First-principles data

[DFT-r2SCAN] trigonal Al2As3Ga4P3 [P3m1], uniaxial [11-20] strain of -0.5% (remark: doubtful): electron band mass = 0.15 m_e
[GLLB-SC] PbHfO3 [Amm2], -1.2% biaxial strain in the (100) plane: electron band mass = 0.37 m_e
[DFT-PBE] cubic ordered Al0.25In0.75P [P-43m]: electron band mass = 0.09 m_e
[LDA+U] tetragonal O6Pb2TiZr [I4/m]: electron band mass = 0.28 m_e
[PBE+rVV10L] rhombohedral ordered Sc0.6In0.4N [R-3m]: electron band mass = 0.62 m_e
[DFT (LDA)] orthorhombic NbO6ScSr2 [Amm2]: electron band mass = 0.91 m_e
[PBE+D3(BJ)] monoclinic BiO4Sb [P21/c]: electron band mass = 0.50 m_e
[DFT-PBE] MgZnSiGeO6 [R3], +3% biaxial strain in the (0001) plane: electron band mass = 0.30 m_e
[PBEsol+D3(BJ)] rhombohedral BeHg3Mg3S7 [R3m]: electron band mass = 0.14 m_e
[LAK] monoclinic AuI4Li [P21/c], +1.5% (001) biaxial strain, out-of-plane dimension fixed: electron band mass = 0.83 m_e
[mBJ] bridgmanite (MgO3Si), uniaxial ε_[100] = +1.5%, ε_⊥ = 0: electron band mass = 0.50 m_e
[MS2] trigonal BiGa2LaO6 [P-3m1]: electron band mass = 0.53 m_e
[LAK] orthorhombic Al2GaN3 [C222], external pressure of 2.5 GPa (remark: doubtful): electron band mass = 0.34 m_e
[DFT-r2SCAN] spinel In2O4Zn, uniaxial [111] strain of +2%: electron band mass = 0.20 m_e
[DFT (LDA)] tetragonal Br2CsFPb [P4/mmm], uniaxial [110] strain of -0.75%: electron band mass = 0.20 m_e
[LDA+U] Ba2ZrTiO6 [Amm2]: electron band mass = 0.68 m_e